Calculated properties

formula  space group  case  experiment  functional  remark  result
Ta₃Nb₄C₂N₅  No. 160  under an applied pressure of 12 GPa  -  DFT-r2SCAN  -  DOS near E_F (about ±0.4 eV) 0.356 states/eV per atom
Co3Mo2Al  P4/mmm  on the lattice of Ti3Mo2Al  -  DFT (LDA)  -  net magnetization 0.7 μB per atom
Ti₆PdIn  No. 200  under an applied pressure of 1.5 GPa  -  DFT-PBEsol  -  DOS near E_F (about ±0.2 eV) 1.273 states/eV per atom
paraelectric lithium niobate  No. 167  -  LiNbO3 (trigonal, R3c): band gap 4.2 eV (single crystal)  DFT-PBEsol  -  calculated band-gap energy 2.6 eV
Al₅GaP₅As  No. 25  shear strain of +2.25% between the [001] and [010] directions  -  DFT-HSE06  -  effective mass of electrons 0.31 m_e
Y₃LuC₃  No. 9  -  -  AM05  doubtful: it includes the strain energy of another functional's geometry  ΔH_f -0.3 eV per atom
Sr₃NiO  No. 221  -  -  DFT-r2SCAN  -  density 4.345 g/cm3; mean NN distance 2.736 Å; lattice constant a 5.053 Å; mean distance between the nickel site and the 12 closest atoms 3.573 Å
ZrTi₂Ta₆  No. 12  -  -  DFT-r2SCAN  -  volume 18 Å3/atom